## NaH2As3O9 (space group P-1, no. 2)
r²SCAN+rVV10 results
total magnetic moment per atom: 0.00 μB/atom

## KBaVO4 (space group Pnma, no. 62)
r²SCAN+rVV10 results
total magnetic moment per atom: 0.00 μB/atom

## ZnNiGeO4 (space group Pnma)
r²SCAN+U results
remark: the magnetic order is undecided
total magnetic moment per atom: 0.29 μB/atom

## Ag8Hg7WSb8Se16 (space group P1, no. 1)
r²SCAN+rVV10 results
total magnetic moment per atom: 0.00 μB/atom

## CdGa2GeO6 (space group R3, no. 146)
r2SCAN meta-GGA results
total magnetic moment per atom: 0.00 μB/atom

## CaCd3Se4 (space group P-43m)
r²SCAN+rVV10 results
total magnetic moment per atom: 0.00 μB/atom

## Li3TaO4 (space group P2/c, no. 13)
r²SCAN+rVV10 results
total magnetic moment per atom: 0.00 μB/atom

## Mn24Al5 (space group I-43m)
r2SCAN meta-GGA results
total magnetic moment per atom: 0.00 μB/atom

## Ga4SnSb2Te (space group I-4)
r²SCAN+rVV10 results
total magnetic moment per atom: 0.00 μB/atom

## Na3SiTe3 (space group P2_1/c, no. 14)
r²SCAN+rVV10 results
total magnetic moment per atom: 0.00 μB/atom

## ScAl(BO3)2 (space group R-3, no. 148)
r²SCAN+rVV10 results
total magnetic moment per atom: 0.00 μB/atom

## Sc3Cd2In (space group P-3m1, no. 164)
r²SCAN+rVV10 results
remark: the magnetic order is undecided
total magnetic moment per atom: 0.00 μB/atom